According to harmonic transition-state theory on r2SCAN+rVV10//rev-vdW-DF2, the reaction Cu(Cp)* + H* → Cu* + CpH* on Al/Cu-terminated η2-CuAl(001) (axes b < c < a) (remark: the same calculation in rev-vdW-DF2 missed its lab check on barriers; the saddle is only one stage's, and another may be higher; DFT didn't follow the whole path) has a log10 of the forward rate constant in s⁻¹ (200 °C, per site at unit coverages) of -2.7, a log10 of the forward rate constant in s⁻¹ (300 °C, per site at unit coverages) of -0.3, a log10 of the forward rate constant in s⁻¹ (400 °C, per site at unit coverages) of 1.3 and a log10 of the backward rate constant in s⁻¹ (300 °C, per site at unit coverages) of 4.0.
At the HSE06 on r2SCAN geometries level, a hydroxyl's O at interstitial H (charge -1; with two electrons trapped on metals) in amorphous In-Ga-Zn oxide (In:Ga:Zn = 3:1:1) (remark: such values missed their lab check; a learned potential made the glass; most sites may ionize in a larger cell; some sites aren't minima in HSE06; most sites include a lasting rearrangement of the glass; most sites are probably less stable than at charge +1) shows a size of the quadrupole coupling C_Q of ¹⁷O (mean over the 4 sites where it's bonded to 1 In and 2 Zn) of 4.24 MHz.
At the r2SCAN+rVV10 level, a shorted Hf₀.₅Zr₀.₅O₂-based FeCAP (Pca21 phase, (001) orientation) with CoSi₂(001) electrodes terminated by silicon (8 cation planes thick, ordered alloy, fluorite-type CoSi2 strained to fit the film, abrupt single-domain model, polarization counted from cubic fluorite, with 1 O added for each outermost cation at its top interface, polarized toward the top interface) (remark: not checked against measurements; the electrode is strained by up to 5.1%; an electrode reconstructed) shows a shift of the top interface's electron barrier from the stoichiometric interface's of -0.35 eV.
At the LAK on r2SCAN geometries level, an O atom (bonded to 1 In, 2 Ga and 1 Zn; to 1 In, 1 Ga and 1 Zn without the defect; 3.13 Å from the defect) at an O vacancy (charge 0; the missing O was bonded to 3 Ga; nearest metals Ga at 1.5 Å, Ga at 1.6 Å, Ga at 2.6 Å, Ga at 3.5 Å and Zn at 3.5 Å) in amorphous In-Ga-Zn-O (In:Ga:Zn = 1:4:1) (remark: such values missed their lab check; a learned potential made the glass) shows a quadrupole coupling C_Q of ¹⁷O of 2.43 MHz.